compound & system & theory & remark & A_iso(¹H) [MHz] & ¹H HFCC (smallest-magnitude principal component) [MHz] & ¹H A-tensor principal value (middle by absolute value) [MHz] & largest-magnitude principal value of the ¹H hyperfine tensor [MHz] \\
\hline
amorphous In-Ga-Zn oxide (In:Ga:Zn = 2:3:1) & H atom (neighbours Ga at 1.62 Å (which has 4 O), In at 2.07 Å (6 O); nearest O at 2.35 and 2.58 Å) at an O vacancy with one H 3.4 Å away (charge 0; as H on metal; the missing O was bonded to 2 In and 2 Ga; the metals nearest to the vacant site are In at 2.2 Å, In at 2.3 Å, Zn at 2.4 Å, In at 2.7 Å and Ga at 3.2 Å) & r2SCAN & not checked against measurements; a learned potential made the glass; this form is never the stable one in HSE06 & 5.4 & 4.6 & 5.0 & 6.7 \\